Q: What does PET-OMat-S (machine-learned potential) give for Pt6GeSi2 (P-6) (+1% [0001] uniaxial strain)?
A: The V/N is 15.2 Å³/atom.

Q: What does PBE give for RhCo (R-3m)?
A: The V/N is 12.8 Å³/atom.

Q: What does PBE give for CuCo3 (R-3m)?
A: The D_calc is 8.957 g/cm³, the mean NN distance is 2.473 Å, the lattice parameter a is 2.496 Å, the c lattice constant is 24.78 Å and the ⟨d⟩ from the Cu site to its 12 NNs is 2.534 Å.

Q: What does PBEsol give for AgAl3 (Cmmm) (+1.6% [010] uniaxial strain)?
A: The lattice parameter a is 5.614 Å, the lattice constant b is 8.131 Å, the c lattice constant is 2.877 Å, the D_calc is 4.774 g/cm³, the mean NN distance is 2.807 Å and the distance from aluminum to the closest atom in its first coordination shell is 2.807 Å.

Q: What does PBEsol give for ScIn3B2N6 (Cm)?
A: The average electron effective mass is 0.19 m0.

Q: What does PBE give for Mg2Cd2Se3Te (P3m1)?
A: The elastic constant C13 is 28.40 GPa, the elastic constant C33 is 68.51 GPa and the elastic constant C44 is 12.47 GPa.

Q: What does PBE+rVV10L give for C14 HfOs2?
A: The DOS within ~0.4 eV of E_F is 0.874 states/eV per atom.

Task: estimate the PBEsol result for SrAl2 (Fd-3m) (at the lattice parameters of CaAl2).
Answer: DOS within ~0.2 eV of E_F 0.462 states/eV per atom, direction-averaged Drude plasma frequency 5.160 eV and directionally averaged resistivity–mean free path product 12.73 10⁻¹⁶ Ω m²